DFT results

zinc blende SiGe(110) surface, H-terminated 4.0 Å slab; PET-OMat-S (machine-learned potential); surface formation energy with respect to the bulk and H₂ molecules 0.150 J m-2
rhombohedral SnGe(11-20) surface (R-3m, rhombohedral), H-terminated 8.8 Å slab; DFT (r2SCAN) (remark: doubtful: it includes the strain energy of another functional's geometry); surface formation energy with respect to the bulk and H₂ molecules 0.254 J m-2